DFT results

Task: estimate the DFT-PBEsol result for As at the Ge position in tetragonal Fe4IrCoGe2 (space group P-4m2, No. 115) (site fraction 1/8).
Answer: energy of substitution 0.64 eV

Q: What does DFT-r2SCAN give for a neutral Ti vacancy in TiTaPt2Al4 (space group Pmm2) (32-atom cell)?
A: The N(E) within ~0.4 eV of EF is 0.561 states/eV per atom.